The (11-20) surface of AlGaP2 (P3m1) (7.8 Å film) was studied in DFT-PBE, where its specific surface energy equals 0.7 J/m².
Within DFT-PBEsol, the (0001) surface of GaAs (R-3m) (13.3 Å film) is found to have a specific surface energy of 1.2 J/m². In the lab, GaAs (zinc-blende, F-43m) shows a surface energy of 0.86 J/m² ((110) face).